At the r2SCANh level, tetragonal Ca₃Ag₈PtV₁₆O₄₈ (space group P4) shows a net magnetic moment μ of 0.0 μ_B/atom.
According to r²SCAN, a trigonal Hf₁₅Pb₆C₁₀(0001) slab (space group P3̄m1) (remark: on (0001), next to Pb) has a dissociation barrier of adsorbed H₂O (r2SCAN) of 2.04 eV, an activation barrier Ea for dissociative adsorption of H₂O(g) calculated with the r2SCAN functional of 1.94 eV, an E_ads(dissociated H₂O, adjacent fragments, r2SCAN) of 1.67 eV and an energy of the H₂O dissociation transition state with the r2SCAN functional of 1.94 eV.
At the r²SCAN level, orthorhombic Y₄Hf₄N₉ (space group Immm) shows a formation energy from the elements of -1.9 eV atom⁻¹.
At the GGA-PBEsol level, orthorhombic calcium metaborate (space group Pbcn) shows a surface energy weighted by Wulff facet area fractions of 0.57 J/m2, a fractional area of the dominant set of symmetry-equivalent faces on the Wulff polyhedron of 39 %, a Wulff shape flatness of 1.81, a Wulff shape elongation of 1.13, a Wadell sphericity of the Wulff polyhedron of 0.82 and a ΔEf (5 nm particle) of -2.704 eV atom⁻¹.
According to r2SCAN+rVV10, tetragonal AgAu₂NbTe₄ (space group P4̄2m) has a shear elastic modulus of 16 GPa and a Young's modulus of 40 GPa.
At the r2SCAN+U, at the ground state's structure level, monoclinic Rb₅Gd₂Sc₃O₁₀ (space group C2/m) shows an estimated energy of the trivalent cerium 5d state below the bottom of the conduction band of 0.18 eV.
According to optB86b-vdW, monoclinic CsLiO (space group P2₁/c) has a calculated direct band gap of 2.62 eV.
At the r²SCAN level, orthorhombic CaRh₂B₂ (space group Fddd) shows a ρ of 6.19 g/cm3, an energy above the lowest-energy combination of other phases of -39 meV/atom, a cohesive energy Ec of 5.75 eV atom⁻¹ and an electronic DOS g(EF) of 0.16 per eV per atom.
According to r²SCAN, tetragonal Ti₂CO (space group I4₁/amd) has a ρ of 5.13 g/cm3, an energy above the lowest-energy combination of other phases of 26 meV/atom and an electronic DOS g(EF) of 0.38 per eV per atom.
At the r²SCAN level, wurtzite beryllium sulfide shows a net magnetic moment μ of 0.0 μ_B/atom.
According to r2SCANh, TlCuZn14S16 (space group Cm) has a net magnetic moment μ of 0.0 μ_B/atom.
At the r²SCAN level, tetragonal K₂NiO₂ (space group I4/mmm) shows a highest magnetic moment on any atom of 1.29 μB, a saturation magnetic polarisation Js of 0.00 T and an energetic preference for ferromagnetism over the lowest-lying alternative ordering of -8 meV per magnetic atom.
At the r2SCAN+rVV10 level, tetragonal In₃Bi (space group I4̄2d) shows an average volume per atom of 28 Å³/atom.
According to r²SCAN, hexagonal ReIr₃ (space group P6₃/mmc) has a shear elastic modulus of 173 GPa and a Young's modulus of 454 GPa.
At the r²SCAN level, monoclinic Ga₂Ge₂O₇ (space group P2₁/c) shows a largest principal effective mass of holes of 14.47 m0, a separation ΔE between the top valence band and the next lower band at the hole band edge of 0.06 eV, a smallest separation ΔE_min to the next band for near-edge hole states of 0.00 eV and a depth of the highest opposite-spin valence state below the valence band maximum of 0.00 eV.
According to r2SCAN+rVV10, hexagonal RbSc₇Ta₂B₁₆O₂ (space group P6̄m2) has a formation energy from the elements of -1.2 eV atom⁻¹.
At the r²SCAN level, trigonal Pr₂Ti₃O₉ (space group P3̄c1) (remark: 4f moments left out) shows a net magnetic moment μ of 0.0 μ_B/atom.
According to r²SCAN, the (110) surface of chalcopyrite ZnSiP2 (space group I-42d) has a γ_surf of 1.0 J/m2.
According to HSE, monoclinic NaYMnWO₆ (space group P2₁) has a formation energy from the elements of -2.6 eV atom⁻¹.
At the r²SCAN level, orthorhombic Cu₄Al₃Te₇ (space group Imm2) shows an incompressibility of 56 GPa.
According to HSE, Lu2Bi2In2S9 (space group P21/m) has a calculated direct band gap of 2.68 eV and a calculated band gap including spin-orbit coupling of 2.11 eV.
According to r²SCAN, trigonal HfRh₂Pt₆ (space group P3̄1m) has a shear elastic modulus of 87 GPa and a Young's modulus of 233 GPa.
According to r2SCAN+rVV10, trigonal Ag₃SiTe₃ (space group P3̄) has a formation energy from the elements of 0.0 eV atom⁻¹.
According to r²SCAN, a tetragonal Mo₃B₂(211) slab (space group P4/mbm) has an E_vac − EF of 4.4 eV.